According to BEEF-vdW on rescaled rev-vdW-DF2 geometries, Co/Si-terminated CoSi(100) with one Co atom 4.3 Å below the surface replaced by Nb (remark: the same calculation in rev-vdW-DF2 missed its lab check on pure metals; the clean slab may be magnetic) has a Nb-for-Co substitutional energy E_subst (reference states: pure solid Nb, pure ferromagnetic solid Co) of 2.42 eV.
According to r²SCAN+rVV10 on rescaled rev-vdW-DF2 geometries, Hf substituting for one Si atom at a depth of 2.3 Å in Mo/Si-terminated tetragonal MoSi2(110) (remark: the same calculation in rev-vdW-DF2 missed its lab check on pure metals) has a substitution energy of Hf for Si relative to bulk Hf and bulk Si of 1.46 eV and a segregation energy relative to the equivalent site 4.5 Å below the surface (negative if this site is favored) of -0.16 eV.
According to RPBE on rescaled rev-vdW-DF2 geometries, a single Zr-for-Ni substitution in the outermost atomic layer of the Ni-terminated (100) facet of δ-Ni2Si (unit cell with b < a < c) (remark: the same calculation in rev-vdW-DF2 missed its lab check on pure metals; the clean slab may be magnetic) has a Zr-for-Ni substitutional energy E_subst (reference states: pure solid Zr, pure ferromagnetic solid Ni) of -0.06 eV.
At the PBEsol on r²SCAN geometries level, Ta-site Nb in amorphous Ni50Ta50 (averaged over sites) (remark: not checked against measurements; a learned potential made the glass; only 2 sites gave a value) shows a site-substitution energy against elemental bulk Nb and Ta of 0.03 eV.